{"compound": "gas-phase complex formed between AlCl3 and CH3C(O)OH before protolysis releases HCl and leaves Al(CH3C(O)O)Cl2", "system": "multiplicity: singlet", "method": "ωB97X-D3(BJ)", "interatomic distance R(Al-Cl) for the bond cleaved during the reaction [Å]": 2.16, "Mayer bond order of the Al–Cl bond broken in the reaction": 0.96, "interatomic distance R(H-O) for the bond cleaved during the reaction [Å]": 1.00, "Mayer bond order of the H–O bond broken in the reaction": 0.85, "Al-O internuclear distance for the bond formed in going from reactants to products [Å]": 1.86, "aluminum-oxygen bond order from Mayer analysis for the bond that the reaction forms": 0.64}
{"compound": "gas-phase CoCl2 + AlI3 ligand-exchange product complex before dissociation into CoClI and AlClI2", "system": "quartet PES", "method": "ωB97X-D3(BJ)", "Al-Cl internuclear distance for the bond formed in going from reactants to products [Å]": 2.19, "aluminum-chlorine bond order from Mayer analysis for the bond that the reaction forms": 0.84}
{"compound": "transition state of the gas-phase ligand exchange MoCp2Cl2 + Al(CH3)3 → Mo(CH3)Cp2Cl + Al(CH3)2Cl", "system": "on the singlet surface", "method": "ωB97X-D3(BJ)", "remark": "spin-contaminated", "Al···Cl separation in the nascent bond [Å]": 2.30, "MBO(Al···Cl) for the bond being formed": 0.64}
{"compound": "the reactant complex of the gas-phase ligand exchange MoO(CH3)2Cl2 + Al(CH3)3 → MoO(CH3)3Cl + Al(CH3)2Cl", "system": "singlet", "method": "ωB97X-D3(BJ)", "Al-Cl internuclear distance for the bond formed in going from reactants to products [Å]": 2.59, "aluminum-chlorine bond order from Mayer analysis for the bond that the reaction forms": 0.26}